TiTa₂WN₄ in P3m1, no. 156 | r2SCAN+D3(BJ)+SOC | density of states within about 0.2 eV of the Fermi level: 0.246 states/eV per atom